Simulation summary

We ran DFT-LDA on Hg6ZnS7 [I-4m2, tetragonal] (external pressure of 2 GPa) and found that its change in volume is -2.669 %. When Co3PdSi4 [R3] (at 16 GPa) is calculated with DFT (PBEsol), the change in volume is -5.987 %. When La2RuAlO6 [P4/mmm, tetragonal] (external pressure of 3 GPa) is calculated with DFT (PBEsol), the change in volume is -1.371 %. We ran DFT (PBEsol) on CuGaOTe [P3m1, trigonal] (external pressure of 4.5 GPa) and found that its change in volume is -5.445 %.